DFT results

PtAl$_2$ (platinum dialuminide) (Fm$\bar{3}$m), cleavage along the (110) plane, fluorite phase, cleavage across a 2.09 Å interlayer gap, exposing platinum and aluminum on each face | r2SCAN | traction (at a rigid opening of 0.15 Å): 11.1 GPa | traction (at a rigid opening of 0.3 Å): 17.3 GPa | traction (at a rigid opening of 0.45 Å): 20.2 GPa | traction (at a rigid opening of 0.6 Å): 20.8 GPa | traction (at a rigid opening of 0.8 Å): 19.4 GPa | traction (at a rigid opening of 1.05 Å): 16.4 GPa
Al$_2$O$_3$ (alumina) (R$\bar{3}$c), cleavage along the (11$\bar{2}$0) plane, corundum-type, cut across the 0.54 Å interlayer gap, O/O terminations | r2SCAN | traction (at a rigid opening of 1.4 Å): 18.1 GPa | traction (at a rigid opening of 1.9 Å): 8.31 GPa | traction (at a rigid opening of 2.6 Å): 2.76 GPa | traction (at a rigid opening of 3.6 Å): 0.58 GPa
Al (aluminum) (Fm$\bar{3}$m), decohesion at a (111) layer of scandium atoms substituting for aluminum, Sc areal density 3.63 nm⁻², i.e. 1 per 4 in-plane primitive cells, uncharged cell, interlayer spacing 2.30 Å at the cut | r2SCAN | traction (at a rigid opening of 2.2 Å): 2.59 GPa
Ti (P63/mmc), cleavage on the (0001) plane, cut between atomic planes 2.32 Å apart | r2SCAN (remark: in r2SCAN the structure is unstable, or nearly so, even before it's strained; r2SCAN probably overstates the clean faces' magnetism) | traction (at a rigid opening of 1.05 Å): 23.5 GPa | traction (at a rigid opening of 1.4 Å): 17.6 GPa | traction (at a rigid opening of 1.9 Å): 10.8 GPa | traction (at a rigid opening of 2.6 Å): 4.77 GPa | traction (at a rigid opening of 3.6 Å): 0.50 GPa
PbS (lead sulfide) (Fm$\bar{3}$m), cleavage along the (100) plane, lead and sulfur in the top layer of each fracture surface, split between planes spaced 2.99 Å apart | r2SCAN | traction (at a rigid opening of 1.4 Å): 2.08 GPa | traction (at a rigid opening of 1.9 Å): 1.05 GPa | traction (at a rigid opening of 2.6 Å): 0.47 GPa | traction (at a rigid opening of 3.6 Å): 0.11 GPa
Ru (P63/mmc), cleavage through a sheet of Ca on Ru sites in the (0001) plane, 3.95 Ca per nm² or 1 per 4 primitive cells of the plane, neutral cell, cut between atomic planes 2.13 Å apart | r2SCAN | traction (at a rigid opening of 0.25 Å): 25.0 GPa | traction (at a rigid opening of 0.45 Å): 31.0 GPa | traction (at a rigid opening of 0.58 Å): 31.7 GPa | traction (at a rigid opening of 0.65 Å): 31.5 GPa | traction (at a rigid opening of 0.9 Å): 28.5 GPa | traction (at a rigid opening of 1.4 Å): 18.7 GPa
SiO$_2$ (silica) (P3$_1$21), cleavage along the (0001) plane, α-quartz type, cleaved between atomic layers 0.54 Å apart, both surfaces O-terminated | r2SCAN | traction (at a rigid opening of 1.05 Å): 38.0 GPa | traction (at a rigid opening of 1.4 Å): 22.9 GPa | traction (at a rigid opening of 1.9 Å): 9.11 GPa | traction (at a rigid opening of 2.6 Å): 2.47 GPa | traction (at a rigid opening of 3.6 Å): 0.49 GPa
Si (silicon) (Fd$\bar{3}$m), cleavage along the (211) plane, faces terminated by complementary parts of a single atomic layer | r2SCAN (remark: this cut was chosen for its relaxed work, and a flat one may break fewer bonds) | traction (at a rigid opening of 0.15 Å): 12.8 GPa | traction (at a rigid opening of 0.3 Å): 20.1 GPa | traction (at a rigid opening of 0.45 Å): 23.9 GPa | traction (at a rigid opening of 0.6 Å): 25.4 GPa | traction (at a rigid opening of 0.69 Å): 25.6 GPa | traction (at a rigid opening of 0.8 Å): 25.4 GPa
TaN (tantalum nitride) (P$\bar{6}$m2), cleavage along the (11$\bar{2}$2) plane, WC-type phase, cut through a 1.03 Å interlayer gap, Ta and N atoms in the outermost plane of each half | r2SCAN | traction (at a rigid opening of 0.15 Å): 35.5 GPa | traction (at a rigid opening of 0.3 Å): 53.3 GPa | traction (at a rigid opening of 0.45 Å): 59.6 GPa | traction (at a rigid opening of 0.51 Å): 60.0 GPa | traction (at a rigid opening of 0.6 Å): 59.1 GPa | traction (at a rigid opening of 0.8 Å): 52.4 GPa
Ag (Fm-3m), cleavage on the (111) plane, cut between atomic planes 2.37 Å apart | r2SCAN | traction (at a rigid opening of 1.05 Å): 8.93 GPa | traction (at a rigid opening of 1.4 Å): 6.34 GPa | traction (at a rigid opening of 1.9 Å): 3.70 GPa | traction (at a rigid opening of 2.6 Å): 1.60 GPa | traction (at a rigid opening of 3.6 Å): 0.38 GPa
Mo (molybdenum) (Im$\bar{3}$m), cleavage along the (100) plane, split where the atomic layer spacing is 1.58 Å | r2SCAN (remark: r2SCAN probably overstates the clean faces' magnetism) | traction (at a rigid opening of 1.05 Å): 37.1 GPa | traction (at a rigid opening of 1.4 Å): 28.9 GPa | traction (at a rigid opening of 1.9 Å): 18.0 GPa | traction (at a rigid opening of 2.6 Å): 8.15 GPa | traction (at a rigid opening of 3.6 Å): 2.96 GPa
WSi2 (I4/mmm), cleavage on the (001) plane, C11b structure, cut between atomic planes 1.32 Å apart, with Si outermost on both sides | r2SCAN | traction (at a rigid opening of 0.15 Å): 21.3 GPa | traction (at a rigid opening of 0.3 Å): 32.3 GPa | traction (at a rigid opening of 0.45 Å): 37.0 GPa | traction (at a rigid opening of 0.6 Å): 37.8 GPa | traction (at a rigid opening of 0.8 Å): 35.8 GPa | traction (at a rigid opening of 1.05 Å): 30.8 GPa